GGA-PBE run on AgCu₂In (P4/mmm) finished: wavenumber of the lowest-lying optical phonon at the Brillouin zone centre (negative if imaginary) = 51.17 cm^-1
vdW-DF-cx run on TlPb₂ (P6/mmm) (remark: doubtful: differences from other cells or methods may come from unequal k-meshes, smearings or other settings) finished: wavenumber of the lowest-lying optical phonon at the Brillouin zone centre (negative if imaginary) = -28.65 cm^-1
r²SCAN run on Si₂GeSn (P3m1) finished: wavenumber of the lowest-lying optical phonon at the Brillouin zone centre (negative if imaginary) = 60.87 cm^-1
GGA-PBE run on wurtzite AlN, +2% biaxial strain in the (0001) plane finished: wavenumber of the lowest-lying optical phonon at the Brillouin zone centre (negative if imaginary) = 242.3 cm^-1, ⟨ε_∞⟩ = 4.623; vs experiment: unstrained AlN (P63mc): electronic permittivity 4.6
PET-OMAD-S (machine-learned potential) run on SnSiC₂ (P3m1) finished: wavenumber of the lowest-lying optical phonon at the Brillouin zone centre (negative if imaginary) = 81.24 cm^-1
Vashishta (force field) run on zinc-blende InP, +2.4% shear strain between [110] and [001] finished: wavenumber of the lowest-lying optical phonon at the Brillouin zone centre (negative if imaginary) = 317.7 cm^-1
PET-OMat-S (machine-learned potential) run on InScN₂ (C2/m) finished: wavenumber of the lowest-lying optical phonon at the Brillouin zone centre (negative if imaginary) = 120.1 cm^-1
Stillinger-Weber (force field) run on Zn₂SSe (P-4m2), +2.4% biaxial strain in the (110) plane finished: wavenumber of the lowest-lying optical phonon at the Brillouin zone centre (negative if imaginary) = 137.2 cm^-1
optB88-vdW run on Ge₂SSe (R-3m) finished: wavenumber of the lowest-lying optical phonon at the Brillouin zone centre (negative if imaginary) = -110.7 cm^-1
MACE-MPA-0+D3(BJ) (machine-learned potential) run on AlOCl (Pmmn) finished: wavenumber of the lowest-lying optical phonon at the Brillouin zone centre (negative if imaginary) = 112.9 cm^-1
MACE-MPA-0 (machine-learned potential) run on ZrPtSi (Pnma), +3% biaxial strain in the (001) plane finished: wavenumber of the lowest-lying optical phonon at the Brillouin zone centre (negative if imaginary) = 61.72 cm^-1
LDA run on FeS (P4/nmm), +0.8% biaxial strain in the (001) plane (remark: doubtful: differences from other cells or methods may come from unequal k-meshes, smearings or other settings) finished: wavenumber of the lowest-lying optical phonon at the Brillouin zone centre (negative if imaginary) = 262.1 cm^-1
MACE-MPA-0 (machine-learned potential) run on Mn3TeO6 (R3) finished: wavenumber of the lowest-lying optical phonon at the Brillouin zone centre (negative if imaginary) = 123.0 cm^-1
GGA-PBE run on TiIr₂Al (P4/mmm) finished: wavenumber of the lowest-lying optical phonon at the Brillouin zone centre (negative if imaginary) = 90.11 cm^-1
GGA-PBE run on rock-salt BaS (Fm-3m), -1% uniaxial strain along [001] finished: wavenumber of the lowest-lying optical phonon at the Brillouin zone centre (negative if imaginary) = 134.3 cm^-1, ⟨ε_∞⟩ = 4.824; vs experiment: unstrained BaS (rock-salt, Fm-3m): electronic permittivity 4.64
MACE-MPA-0 (machine-learned potential) run on Sc₂BiAlO₆ (Cm) finished: wavenumber of the lowest-lying optical phonon at the Brillouin zone centre (negative if imaginary) = 58.45 cm^-1
GGA-PBE run on TlPbI3 (Pm-3m), at 2 GPa finished: wavenumber of the lowest-lying optical phonon at the Brillouin zone centre (negative if imaginary) = -40.79 cm^-1
SevenNet-l3i5+D3(BJ) (machine-learned potential) run on BaZrSi₂O₇ (Imma) finished: wavenumber of the lowest-lying optical phonon at the Brillouin zone centre (negative if imaginary) = -128.7 cm^-1
PBE+D3(BJ) run on rock-salt LaP, +1.5% biaxial strain in the (001) plane finished: wavenumber of the lowest-lying optical phonon at the Brillouin zone centre (negative if imaginary) = 157.8 cm^-1
GGA-PBE run on BiTeI, sheet, +0.75% biaxial strain in its plane finished: wavenumber of the lowest-lying optical phonon at the Brillouin zone centre (negative if imaginary) = 58.84 cm^-1
SCAN run on 3C-SiC, -1% uniaxial strain along [001] finished: wavenumber of the lowest-lying optical phonon at the Brillouin zone centre (negative if imaginary) = 791.1 cm^-1
PET-MAD-S 1.6 (machine-learned potential) run on Mo₆RhPt (P4/mmm) finished: wavenumber of the lowest-lying optical phonon at the Brillouin zone centre (negative if imaginary) = 86.34 cm^-1
MACE-MPA-0+D3(BJ) (machine-learned potential) run on YSc₂In₂N₅ (R-3m) finished: wavenumber of the lowest-lying optical phonon at the Brillouin zone centre (negative if imaginary) = 74.61 cm^-1
MACE-MPA-0 (machine-learned potential) run on CuVTeSe (Pmm2) (remark: doubtful: it relaxed to a cell whose proportions differ from the given one's by over 8%) finished: wavenumber of the lowest-lying optical phonon at the Brillouin zone centre (negative if imaginary) = 44.72 cm^-1
PET-OMAD-S (machine-learned potential) run on SnSi₃ (R3m), +1.5% uniaxial strain along [11-20], other dimensions held finished: wavenumber of the lowest-lying optical phonon at the Brillouin zone centre (negative if imaginary) = 65.82 cm^-1
EAM (force field) run on MgAg2 (Immm) (remark: doubtful: it relaxed to a cell whose proportions differ from the given one's by over 8%) finished: wavenumber of the lowest-lying optical phonon at the Brillouin zone centre (negative if imaginary) = 85.05 cm^-1
MACE-MPA-0 (machine-learned potential) run on MgCdSc4O8 (F-43m) finished: wavenumber of the lowest-lying optical phonon at the Brillouin zone centre (negative if imaginary) = 119.0 cm^-1
PET-OMat-S (machine-learned potential) run on SnGe₂Si₃N₈ (C2) finished: wavenumber of the lowest-lying optical phonon at the Brillouin zone centre (negative if imaginary) = 138.8 cm^-1
rev-vdW-DF2 run on BN (P-6m2), at 1 GPa finished: wavenumber of the lowest-lying optical phonon at the Brillouin zone centre (negative if imaginary) = 55.47 cm^-1
PET-MAD-S 1.6 (machine-learned potential) run on Ag2FBr (Pmmn) finished: wavenumber of the lowest-lying optical phonon at the Brillouin zone centre (negative if imaginary) = -29.36 cm^-1
PET-OMAD-S (machine-learned potential) run on Zn₆S₃SeTe₂ (P3m1) finished: wavenumber of the lowest-lying optical phonon at the Brillouin zone centre (negative if imaginary) = 27.36 cm^-1
PET-OMAD-S (machine-learned potential) run on YH₂ (Fm-3m), on the lattice of LaH2 finished: wavenumber of the lowest-lying optical phonon at the Brillouin zone centre (negative if imaginary) = 650.5 cm^-1